Q: What does DFT (r2SCAN) give for a Si dangling bond (backed by two Si and one O) near the interface of SiO2 on Si(001) (1.2 Å into the Si from interface 1, total charge +1, reaction: Si-H + H on an anion → bare Si + H2) (remark: one path at one site in one model; the same calculation in HSE06 missed its lab check)?
A: The E(TS) w.r.t. isolated neutral DB + gas-phase H2 + hole at E_VBM(Si) is 0.49 eV and the final-state energy minus the summed energies of the lone neutral dangling bond, gas-phase H2 and a hole at the Si valence band edge is -0.07 eV.